Calculated properties

With r2SCAN, we obtain for the (111) surface of PrNi2As2 (P4/nmm) (no spin) a surface energy σ of 1.09 J/m².
With r2SCAN, we obtain for the (105) surface of ZrVO4 (I41/a) a surface energy σ of 1.22 J/m².